Simulation summary

## methylated amorphous SiO2 (a model of SiOCH), with 2.8 Si-CH3 and 1.4 OH per nm², reaction OH* + Si(OH)(OtBu)3 → C12H27O4Si* + H2O (Si(OH)(OtBu)3 = tris(tert-butoxy)(hydroxy)silane), 1.45 nm² cell
rev-vdW-DF2//r²SCAN+rVV10 results
remark: r2SCAN+rVV10 missed its lab check on barriers; one patch of a glass that a learned potential made; the slab may have a lower form
activation barrier (from the adsorbed state): 1.46 eV
transition-state energy (relative to the separated reactants): 0.47 eV

## a-Al2O3 slab with 7.2 surface OH per nm², reaction O-H* + BuCN → O-(BuCN·H)* (BuCN = pentanenitrile), 1.11 nm² cell
HSE06-D3(BJ)//r²SCAN+rVV10 results
remark: r2SCAN+rVV10 missed its lab check on barriers; a higher saddle may lie on the way; one patch of a glass that a learned potential made; the slab has a lower form
activation barrier (from the adsorbed state): 1.43 eV
transition-state energy (relative to the separated reactants): 0.25 eV

## clean Re(0001), etch step SF6(g) → 3 F (each on 1 Re) + SF3 (near the surface, with no covalent bond to it), where the SF3 is held as a cation (SF6 breaking its S-F bond), 1.05 nm² cell
r²SCAN+rVV10 results
remark: not checked against measurements
activation barrier (from the adsorbed state): 0.23 eV
transition-state energy (relative to the separated reactants): -0.09 eV
reverse barrier: 2.73 eV
overall barrier (largest rise from any state to a later one): 0.23 eV

## clean Si(001)-2×1 with +1.5% in-plane biaxial strain, reaction SiHCl3(g) → SiHCl2* + Cl* (dissociative adsorption; the two halves go to the two atoms of one dimer) at whichever two nearby dimer atoms give the lowest path (bare Si and bare Si), 2.44 nm² cell
RPBE//r²SCAN+rVV10 results
remark: r2SCAN+rVV10 missed its lab check on barriers; a barrierless path may exist
activation barrier (from the adsorbed state): 0.22 eV
transition-state energy (relative to the separated reactants): 0.36 eV
reverse barrier: 1.94 eV
overall barrier (largest rise from any state to a later one): 0.36 eV

## β-Si3N4(0001) bearing 6.0 NH2 groups and 6.0 NH groups per nm², reaction N-H* + Si2Cl6 → N-SiCl3* + SiHCl3 (first ligand exchange; SiCl3 = trichlorosilyl), 1.50 nm² cell
HSE06-D3(BJ)//r²SCAN+rVV10 results
remark: r2SCAN+rVV10 missed its lab check on barriers; a higher saddle may lie on the way; other bonds change too
activation barrier (from the adsorbed state): 1.29 eV
overall barrier (largest rise from any state to a later one, desorption included): 1.29 eV

## a-TiO2 slab with 4.1 surface OH per nm², reaction O-H* + HfCpCl3 → O-HfCl3* + CpH (HfCpCl3 = trichloro(cyclopentadienyl)hafnium), 1.46 nm² cell
r²SCAN+rVV10 results
remark: this method missed its lab check on barriers; one patch of a glass that a learned potential made
activation barrier (from the adsorbed state): 1.17 eV
transition-state energy (relative to the separated reactants): -0.65 eV

## Si0.5Ge0.5(100)-(2×1), with one F on each dimer atom, etch step (*Si)2GeF2 + HF(g) → (*Si)GeF3 + *SiH (HF breaking the Ge-Si back bond; once the site has reacted with 1 F2), at a site where one Ge atom starts bonded to F at 1.72, F at 1.77, Si at 2.39, Si at 2.40 Å, 1.22 nm² cell
r²SCAN+rVV10 results
remark: this method missed its lab check on barriers; one random arrangement of the alloy
activation barrier (from the adsorbed state): 1.90 eV
transition-state energy (relative to the separated reactants): 1.35 eV
reverse barrier: 1.67 eV

## Ge(110) surface with each topmost Ge atom bonded to one H atom, etch step (*Ge)(*GeH)2GeH + HF(g) + HF(g) → (*Ge)(*GeH)2GeF + HF(g) + H2(g) (HF replacing H, with a second HF as the proton's relay), 1.36 nm² cell
r²SCAN+rVV10 results
remark: this method missed its lab check on barriers
activation barrier (from the adsorbed state): 1.23 eV
transition-state energy (relative to the separated reactants): 0.70 eV
reverse barrier (from the adsorbed products): 1.61 eV

## otherwise H-covered 4H-SiC(11-20), reaction Br* + H* → HBr(g) (recombinative desorption) at two bonded surface atoms (Si-Br and C-H), 1.07 nm² cell
ωB97M-V//r²SCAN+rVV10 results
remark: r2SCAN+rVV10 missed its lab check on barriers; the saddle may be that of another motion
activation barrier: 3.76 eV
reverse barrier (from the adsorbed products): 0.04 eV
overall barrier (largest rise from any state to a later one, desorption included): 4.12 eV

## a-Ta2O5 slab with 4.7 surface OH per nm², reaction C3H9OSi* + H2 → C3H10OSi + H* at a full inhibitor layer of (dimethylamino)trimethylsilane (bound by SiMe3(NMe2) + H* → SiC3H9* + C2H7N; 3.9 per nm²), 1.27 nm² cell
optB88-vdW//r²SCAN+rVV10 results
remark: r2SCAN+rVV10 missed its lab check on layers' densities and losses; one patch of a glass that a learned potential made; the slab has a lower form
activation barrier (from the adsorbed state): 1.72 eV
transition-state energy (relative to the separated reactants): 1.62 eV
reaction energy (from the separated reactants to the adsorbed products): 1.59 eV
reaction energy (from the separated reactants to the separated products): 2.25 eV
reaction energy (from the separated reactants to the separated products, with the surface annealed): 1.73 eV
desorption energy of the gaseous product: 0.66 eV

## clean Pt(111), reaction Hf(NEtMe)4 → Hf(NEtMe)3* + NEtMe* (Hf(NEtMe)4 = tetrakis(ethylmethylamido)hafnium), 1.07 nm² cell
RPBE//r²SCAN+rVV10 results
remark: r2SCAN+rVV10 missed its lab check on barriers; crowded by its periodic images; its electronic state is in doubt; the saddle may be that of another motion
activation barrier (from the adsorbed state): 0.49 eV
transition-state energy (relative to the separated reactants): 0.85 eV

## amorphous-phase La2Si2O7, reaction Si-O + H2O → Si-OH + H-O of one molecule with one Si-O bond, at one 1.61 Å bond picked for a low transition state, with the attacked Si bonded to 4 O, and the leaving O to 1 Si and 2 La at angles of 115° and 144° to the bond
PBE0-D3(BJ) on r²SCAN+rVV10 geometries results
remark: barely checked against measurements; a learned potential made the glass; other bonds change too; probably about 0.2 eV too low, to judge by coupled cluster on molecules; the search is unsure in glasses with a metal; the highest of 2 saddles; includes the molecule's move from another atom, where it may react more easily; the attacked bond doesn't fully break
activation barrier (from the molecule's lowest state beside the bond): 0.55 eV

## clean Rh(111), reaction Cl* + H* → HCl (ligand's removal by adsorbed hydrogen; following HCl → Cl* + H*), 0.99 nm² cell
r²SCAN+rVV10 results
remark: not checked against measurements; r2SCAN+rVV10's magnetism here may be an artefact
activation barrier: 1.69 eV
reverse barrier (from an intermediate): 0.05 eV
overall barrier (largest rise from any state to a later one, desorption included): 2.12 eV

## pristine (100) surface of TiN, reaction BuSH → SBu* + H* (by S-H scission, with the H going to the surface's N; BuSH = butanethiol), 1.16 nm² cell
rev-vdW-DF2//r²SCAN+rVV10 results
remark: r2SCAN+rVV10 missed its lab check on barriers
activation barrier (from the adsorbed state): 0.32 eV
transition-state energy (relative to the separated reactants): -0.61 eV

## clean m-HfO2(-111), etch step PF3(g) → F (on 1 Hf) + PF2 (on 2 Hf and 1 O) (PF3 breaking its P-F bond), 1.31 nm² cell
ωB97M-V//r²SCAN+rVV10 results
remark: not checked against measurements; the path starts from an adduct; the saddle covers only a later part of the step
activation barrier (from the adsorbed state): 0.05 eV
transition-state energy (relative to the separated reactants): -1.39 eV
overall barrier (largest rise from any state to a later one): 0.05 eV

## amorphous InGaZnO4 with 6.9 OH per nm², reaction Hf(NMe2)4 → Hf(NMe2)3* + NMe2* (Hf(NMe2)4 = tetrakis(dimethylamido)hafnium), 1.16 nm² cell
HSE06-D3(BJ)//r²SCAN+rVV10 results
remark: r2SCAN+rVV10 missed its lab check on barriers; a lower, reacted state exists; crowded by its periodic images; one patch of a glass that a learned potential made; the saddle may be that of another motion; the slab has a lower form
activation barrier (from the adsorbed state): 0.95 eV

## clean W(110), reaction thiophene → C4H4S* (with its ring open), 1.13 nm² cell
optB88-vdW//r²SCAN+rVV10 results
remark: r2SCAN+rVV10 missed its lab check on barriers; the saddle may be that of another motion
activation barrier (from the adsorbed state): 0.07 eV
transition-state energy (relative to the separated reactants): -2.47 eV

## otherwise bare GaN(10-10) with its in-plane lattice constants changed by +3.0%, reaction CH3* + H* → CH4(g) (recombinative desorption) at two bonded surface atoms (Ga-CH3 and N-H), 1.40 nm² cell
RPBE//r²SCAN+rVV10 results
remark: r2SCAN+rVV10 missed its lab check on barriers
activation barrier: 2.30 eV
reverse barrier (from the adsorbed products): 1.13 eV

## bixbyite Y2O3(111) ALD starting surface with 3.1 bridging hydroxyls (OH) per nm², reaction OH* + EtSH → SEt* + H2O (surface group's replacement), 1.94 nm² cell
ωB97M-V//r²SCAN+rVV10 results
remark: not checked against measurements; the product isn't quite the equation's; the saddle may be that of another motion
activation barrier (from the adsorbed state): 0.04 eV
transition-state energy (relative to the separated reactants): -0.71 eV
reverse barrier (from the adsorbed products): 0.04 eV
overall barrier (largest rise from any state to a later one, desorption included): 0.50 eV

## ZnF2(110), ligand transfer F* + BCl3 → Cl* + BFCl2, which hands Cl to a top Zn atom (originally bonded to 5 F), 1.65 nm² cell
rev-vdW-DF2//r²SCAN+rVV10 results
remark: r2SCAN+rVV10 missed its lab check on barriers; no saddle was found
activation barrier (from the adsorbed state): 0.22 eV
overall barrier (largest rise from any state to a later one, desorption included): 0.22 eV

## Cl-covered Si0.75Ge0.25(001)-2×1, coherently strained to Si (−1.0% in-plane strain), reaction H2(g) + Cl* → H* + HCl(g) (exchange with a surface group; the two bonds swap partners) at a surface Si atom, 2.36 nm² cell
rev-vdW-DF2//r²SCAN+rVV10 results
remark: not checked against measurements; one random arrangement of the alloy
activation barrier (from the adsorbed state): 1.94 eV
transition-state energy (relative to the separated reactants): 1.90 eV
reverse barrier (from the adsorbed products): 1.32 eV

## amorphous Si2N2O with surface coverages of 1.7 nm⁻² for NH2, 3.4 nm⁻² for OH and 3.4 nm⁻² for NH, reaction N-H* + SiH3Me → N-SiH2Me* + H2 (SiH3Me = methylsilane), 1.18 nm² cell
ωB97M-V//r²SCAN+rVV10 results
remark: r2SCAN+rVV10 missed its lab check on barriers; its edge-sharing tetrahedra may be unusually reactive; one patch of a glass that a learned potential made; the slab has a lower form
activation barrier (from the adsorbed state): 1.64 eV
transition-state energy (relative to the separated reactants): 1.20 eV

## hydrogenated amorphous silicon nitride (SiN:H) with 20% H (modelled as Si44N62H26), reaction Si-N + CH3OH → Si-OCH3 + H-N of one molecule with one Si-N bond, at one 1.76 Å bond picked as typical, with the attacked Si bonded to 4 N, and the leaving N to 1 H and 2 Si at angles of 103° and 121° to the bond
PBE0-D3(BJ) on r²SCAN+rVV10 geometries results
remark: barely checked against measurements; the glass is a bond-switching model; other bonds change too; probably about 0.2 eV too low, to judge by coupled cluster on molecules; includes the molecule's move from another atom, where it may react more easily; the attacked bond doesn't fully break
activation barrier (from the molecule's lowest state beside the bond): 1.75 eV

## otherwise H-covered Al0.25Ga0.75N(0001), reaction Mg(C5H5)2(g) + NH2* → NH(MgC5H5)* + C5H6(g) (exchange with a surface group; the two bonds swap partners) at a surface Ga atom, H on three top atoms in four, a neighbouring Ga bears H, 1.04 nm² cell
RPBE//r²SCAN+rVV10 results
remark: not checked against measurements; a higher saddle may lie on the way; one random arrangement of the alloy; the saddle covers only a later part of the step; the surface rearranged as it relaxed
activation barrier (from the start of the path): 1.80 eV
transition-state energy (relative to the separated reactants): 1.61 eV
reverse barrier (from the adsorbed products): 1.05 eV

## bare Mo(110), reaction W(CO)5* → W(CO)4* + CO* (further dissociation; following W(CO)6 → W(CO)5* + CO*; the grafted W is bonded to four Mo of the surface), 1.12 nm² cell
r²SCAN+rVV10 results
remark: not checked against measurements; the products lie above the transition state
activation barrier (from an intermediate): 0.50 eV
overall barrier (largest rise from any state to a later one): 0.56 eV

## otherwise hydrogen-terminated diamond(111), reaction C2H2(g) → C2H2* (addition to dangling bonds; one C atom bonds to each site) at two neighbouring top atoms (bare C and bare C), 0.88 nm² cell
ωB97M-V//r²SCAN+rVV10 results
remark: r2SCAN+rVV10 missed its lab check on barriers; a spin crossing wasn't calculated; its electronic state is in doubt
activation barrier (from the adsorbed state): 0.11 eV
reverse barrier: 4.66 eV
overall barrier (largest rise from any state to a later one): 0.11 eV